Computed values

When an H atom (neighbours In at 1.89 Å (which has 4 O), In at 2.12 Å (5 O); nearest O at 2.73 and 2.84 Å) at an O vacancy holding one H (charge +1; as H on metal; the missing O was bonded to 3 In and 1 Zn; nearest metals In at 2.1 Å, In at 2.2 Å, In at 2.6 Å, Zn at 3.3 Å and In at 3.4 Å) in In-Zn-O in the amorphous phase (In:Zn at. ratio 5:1) is calculated with LAK on r²SCAN geometries (remark: such values missed their lab check, which had only other elements; a learned potential made the glass), the ²H quadrupole coupling constant C_Q is 0.034 MHz and the EFG asymmetry parameter η is 0.71.